Computed values

an excess sulfur atom in a-WN (cell average, θ = 1/2 at the most stable site, in equilibrium with ideal-gas triplet S2) was studied in r²SCAN (remark: not checked against measurements; the glass itself settled at a site, which makes this unsure; a most stable site has a host atom moved to another place, and a lower one may have been missed; a learned potential made the glass), where its log10 of the gas pressure in bar (25 °C) equals -21.1, its log10 of the gas pressure in bar (100 °C) equals -14.8 and its log10 of the gas pressure in bar (400 °C) equals -3.8.
Within r²SCAN, an extra F atom in amorphous Ti37Al27C36 (mean over cells, most stable site half filled in equilibrium with ideal F2 gas) (remark: not checked against measurements; a site's energy may be too low, if the glass itself settled; a cell of the glass isn't fully settled; a most stable site has a host atom moved to another place, and a lower one may have been missed; the glass itself settled at a site, which makes this unsure; a learned potential made the glass) is found to have a log10 of the gas pressure in bar (25 °C) of -130.2, a log10 of the gas pressure in bar (100 °C) of -102.3 and a log10 of the gas pressure in bar (400 °C) of -53.1.